Calculations on the band of the O-H stretch of OH bonded to La (2 modes per cell) at the reacting site before the step La-O-H* + Hf(NMe2)4 → La-O-Hf(NMe2)3* + HNMe2 (earlier: LaCp3 binds at O-H and loses Cp as CpH, then H2O replaces the grafted group's Cp with OH, releasing CpH (twice)) on α-cristobalite SiO2(101) surface with 4.9 single silanol groups per nm² (simulation cell of 1.6 nm²) with rev-vdW-DF2 (remark: not checked against measurements; other bonds also changed, which the equation doesn't show) yield an infrared intensity I_⊥ (per cell, field perpendicular to the surface plane) of 49 km/mol.
With r2SCAN-D4/SMD//B3LYP-D4 with no outer waters, we obtain for the aqueous conversion of [Hf(C6H4NO2)(OH)(H2O)5]²⁺ (dodecahedral, singlet, ligand bound by 1 carboxyl O and 1 ring N) to [Hf(C6H4NO2)(OH)(H2O)4]²⁺ (pentagonal bipyramidal, singlet, ligand bound by 1 carboxyl O and 1 ring N) (balanced by liquid water; ligand, in any protonation state: picolinate) (remark: not checked against measurements) a standard Gibbs energy difference (products − reactants) at 25 °C of -1.3 kJ mol⁻¹.
Calculations on a Nb_Ga center in beta-Ga2O3 (space group C2/m) (six-fold coordinated Ga site, charge +1, 1 unpaired spin, without free-carrier scattering, 1e20 cm⁻³) with r2SCAN + T-matrix and Boltzmann transport (remark: this method missed its lab check on dopants that give free carriers; the defect's scattering is probably a little low; leaves out scattering by the defect's spin or reorientation) yield a mean defect-induced phonon scattering rate at 1.5 THz of 0.68 ns⁻¹, a mean defect-induced phonon scattering rate at 2 THz of 4.0 ns⁻¹, a mean defect-induced phonon scattering rate at 3 THz of 54 ns⁻¹, a mean defect-induced phonon scattering rate at 4 THz of 45 ns⁻¹ and a mean defect-induced phonon scattering rate at 6 THz of 29 ns⁻¹.
With B2GP-PLYP-D3(BJ)//ωB97X-D3(BJ), we obtain for the gas-phase ion-pair formation e⁻ + Cr(CO)4(PMe3) → Cr(CO)4⁻ + PMe3⁺ + e⁻ (remark: not checked against measurements; spin-contaminated) a thermochemical onset at 0 K of 8.26 eV.
Calculations on a Si vacancy near the relaxed Si0.25Ge0.75(001)/SiO2 interface (d_int = 8.0 Å in Si0.25Ge0.75 (interface #1), 1NN shell: 3 Ge, 1 Si) with hybrid DFT (HSE06) (remark: one site in one model; includes a wider rearrangement of the stack; not converged with the cell's size; this method missed its lab check) yield an E_T,vert(-1→-2) − E_V(Si0.25Ge0.75) of 0.55 eV, a reorganization energy in the final charge state, q = -1 → -2 of 0.19 eV, an E_T,vert(-2→-1) − E_V(Si0.25Ge0.75) of 0.23 eV, a reorganization energy in the final charge state, q = -2 → -1 of 0.13 eV and a mass-weighted displacement ΔQ between charge states -1 and -2 of 2.9 amu^½ Å.
With ωB97M-V//ωB97X-D3(BJ), we obtain for gaseous NbCl5(OMe2) (name: pentachloro(dimethyl ether)niobium) (remark: not checked against measurements) a vertical ionization potential of 10.57 eV, an IP_ad of 9.55 eV, a vertical first electron affinity of 2.73 eV, an electron affinity E(optimized neutral) − E(optimized anion) of 3.16 eV and a vertical detachment energy of the anion of 3.40 eV.
Calculations on an O vacancy (charge +2; 2.4 Å into the amorphous InGaZnO4 from the interface; nearest its centre are O at 2.1 Å, In at 2.2 Å and O at 2.4 Å) in a stack of a-HfO2 on a-InGaZnO4 with PBEsol on HSE06 geometries (remark: atoms' shifts narrowly missed their lab check; one small model of the interface; includes a wider rearrangement of the stack; atoms move off their sites) yield a defect-induced O 1s BE shift without final-state effects (one atom 3.1 Å from the defect center, lower signed value of the 2 site types there) of 0.17 eV, a defect-induced initial-state O 1s binding-energy shift for one atom 3.1 Å from the defect center (higher-valued of 2 site types at that distance) of 0.43 eV, an initial-state shift in the 2p binding energy of one zinc atom caused by the defect centered 3.2 Å away of -0.09 eV, an initial-state shift in the 1s binding energy of one oxygen atom caused by the defect centered 3.2 Å away of 0.06 eV, a defect-induced O 1s BE shift without final-state effects (one atom 3.3 Å from the defect center, lower signed value of the 2 site types there) of -0.41 eV and a defect-induced initial-state O 1s binding-energy shift for one atom 3.3 Å from the defect center (higher-valued of 2 site types at that distance) of 1.14 eV.
With RPBE//rev-vdW-DF2, we obtain for Mo(C6H6)(CO)3* → Mo(C6H6)(CO)2* + CO* on C6H6/Mo(110) (C6H6 precoverage = 1.7 nm⁻²) (A = 1.75 nm²) (remark: the barrier may be too high, as the path starts above the reactants' lowest state) an activation energy (E_a) relative to the adsorbed reactant state of 0.78 eV and an apparent activation barrier, referenced to the gas-phase reactant of -1.56 eV.
With ωB97X-D3(BJ), we obtain for the RhHCl2 + SiH4 → RhH2Cl + SiH3Cl TS (ligand exchange, gas phase) (along the singlet reaction coordinate) a length of the forming Si–Cl bond of 2.45 Å and a Mayer bond order of the forming Si-Cl bond of 0.49.
Calculations on the etch step (*Si)2(*SiH)Si(NH2) + HCl(g) → (*Si)2SiCl(NH2) + *SiH2 (HCl breaking the Si-Si dimer bond) on dimerized Si(100)-(2×1) with one terminal Si-H bond per dimer atom (in-plane cell area of 1.18 nm²) with transition-state theory on HSE06-D3(BJ)//r2SCAN+rVV10 (remark: r2SCAN+rVV10 missed its lab check on barriers; a higher saddle may lie on the way; a proton is already shared or passed in the adsorbed state) yield a log10 of the elementary-step rate constant in s⁻¹ from the adsorbed state at T = 25 °C of -10.3, a log10 of the elementary-step rate constant in s⁻¹ from the adsorbed state at T = 250 °C of -0.1 and a log10 of the elementary-step rate constant in s⁻¹ from the adsorbed state at T = 600 °C of 5.5.
Calculations on an In atom (bonded to 5 O and 1 H; to 6 O without the defect; 2.17 Å from the defect) at interstitial H (charge -1; as H on metal; nearest metals In at 1.8 Å, In at 2.2 Å, Zn at 2.8 Å, In at 3.2 Å and Ga at 3.4 Å) in amorphous oxide with a metal composition of In:Ga:Zn = 3:2:1 with LAK on r2SCAN geometries (remark: such values missed their lab check, which had only other elements; a learned potential made the glass; usually not the lowest form at this charge) yield a ¹¹⁵In NQCC (C_Q) of -273 MHz.
Calculations on the La_Zr–Ta_Hf pair in ordered Hf0.5Zr0.5O2 (space group Pc) (polar orthorhombic phase, Hf and Zr in alternate (001) planes, charge -1, spin 1/2, about C1 symmetry, nucleus: La with 8 O at 2.25 to 2.93 Å, part of the defect, 3.74 Å from the atom with the most spin) with PBEsol on HSE06 geometries (remark: hardly checked against measurements for such a metal; the isotropic part lacks core polarization) yield an isotropic HFCC for lanthanum-139 of -0.25 MHz and an anisotropic HF constant b of ¹³⁹La (defined by A∥ = a + 2b) of 0.53 MHz.
With HSE06 on r2SCAN geometries, we obtain for an O atom (bonded to 1 In and 2 Ga; to 2 In and 2 Ga without the defect; 3.01 Å from the defect) at an O vacancy holding one H (charge -1; as H on metal; the missing O was bonded to 3 In; nearest metals In at 1.8 Å, In at 2.3 Å, In at 2.5 Å, Zn at 2.9 Å and Ga at 3.0 Å) in amorphous oxide with a metal composition of In:Ga:Zn = 2:3:1 (remark: such values missed their lab check; a learned potential made the glass; metals trap two of the electrons, and in HSE06 such forms are almost never as stable as charge +1) a C_Q (e²qQ/h) of ¹⁷O of 6.15 MHz.
Calculations on iron impurity atoms dissolved in MoP (space group P-6m2) (Δμ_i ≤ 0 and vacancy E_f ≥ 0 as the only bounds on the rich limits, no limits from other compounds) with RPBE on r2SCAN geometries (remark: the same calculation in r2SCAN missed its lab check; this route is in doubt) yield an equilibrium activation energy Q for diffusion via P vacancies in the Mo-rich limit, measured from its lowest-energy site of 3.79 eV and a Q (V_P mechanism, equilibrium, P-rich, from the most stable site) of 7.55 eV.
Calculations on the recoil ejection of AlF from the surface of rearranged form of amorphous Al2O3 with F, then modified (O replaced by 2 F: 1.8 per nm²) (kick along the outward normal to the group AlF as a whole, which has 1 Al-O and 3 Al-F bonds to the surface and whose Al lies 1.46 Å below the highest atom, 1.11 nm² cell at 0 K) with RPBE on r2SCAN geometries (remark: not checked against measurements; a learned potential made the glass) yield a ΔE for removal of neutral AlF to infinity (all atoms frozen) of 10.72 eV.
Calculations on a Pd_Ti center in rutile (TiO2) (charge +2, spin 1, about Cs symmetry, nucleus: O with 3 Ti at 1.93 to 2.10 Å, 2.69 Å from the atom with the most spin) with r2SCAN on HSE06 geometries (remark: a lower, rearranged state exists) yield an eQV_zz/h at the ¹⁷O nucleus of -1.60 MHz and a spin density integrated over the atom's Voronoi cell of 0.087 electrons.